Q: What does r²SCAN give for orthorhombic Ga2Te3 (Imm2, #44)?
A: The total magnetic moment per atom is 0.00 μB per atom.

Task: estimate the r²SCAN result for orthorhombic GeO3Sr (P212121, #19).
Answer: total magnetic moment per atom 0.00 μB per atom

Task: estimate the r²SCAN0 result for triclinic NO32Si7Sr16 (P1, #1) (remark: the magnetic order is undecided).
Answer: total magnetic moment per atom 0.02 μB per atom

Task: estimate the r²SCAN+rVV10 result for CoP3 skutterudite.
Answer: total magnetic moment per atom 0.00 μB per atom

Q: What does r²SCAN give for rhombohedral BaF6Ti (R-3m, #166)?
A: The total magnetic moment per atom is 0.00 μB per atom.

Q: What does r²SCAN give for tetragonal N2OTi6 (P42/mnm, #136)?
A: The total magnetic moment per atom is 0.00 μB per atom.

Task: estimate the optB86b-vdW result for monoclinic HfO8W2 (C2/m, #12).
Answer: total magnetic moment per atom 0.00 μB per atom

Task: estimate the r²SCAN result for hexagonal Cu2Ga3Th (P6/mmm, #191).
Answer: total magnetic moment per atom 0.00 μB per atom

Q: What does PBE0 give for Ho2Ti2O7 (Fd-3m) (remark: 4f moments left out)?
A: The total magnetic moment per atom is 0.00 μB per atom.

Q: What does HSE06+D3 give for orthorhombic AgCu2PS4 (Pmn21, #31)?
A: The total magnetic moment per atom is 0.00 μB per atom.

Task: estimate the r²SCAN result for NaLa2TaO6 (P21/c).
Answer: total magnetic moment per atom 0.00 μB per atom

Q: What does HSE06 give for ThSiO4 (P21/c)?
A: The total magnetic moment per atom is 0.00 μB per atom.

Task: estimate the r²SCAN result for tetragonal PtPu5Ru2 (I4/mcm, #140).
Answer: total magnetic moment per atom 3.39 μB per atom

Q: What does r²SCAN give for orthorhombic N3Y2Zr (Immm, #71)?
A: The total magnetic moment per atom is 0.00 μB per atom.

Q: What does HSE06 give for cubic AlH6LiNa2 (Fm-3m, #225)?
A: The total magnetic moment per atom is 0.00 μB per atom.

Q: What does r²SCAN give for monoclinic CFe2Ge2Lu2 (C2/m, #12)?
A: The total magnetic moment per atom is 0.00 μB per atom.